First-principles data

Within DFT-HSE06, Pt5Al6 in No. 71 is found to have an atomic volume of 15.0 Å³/atom.